Simulation summary

Calculations on iron(II) sulfide (FeS) (P4/nmm, tetragonal) with DFT (LDA) yield a density of electronic states g(E) within roughly 0.4 eV on either side of the Fermi level of 0.602 states/eV per atom.

With DFT-PBE, we obtain for DyAl2 (Fd-3m) (remark: doubtful) a density of electronic states g(E) within roughly 0.4 eV on either side of the Fermi level of 1.608 states/eV per atom and a DOS spin polarization near EF of -67.25 %.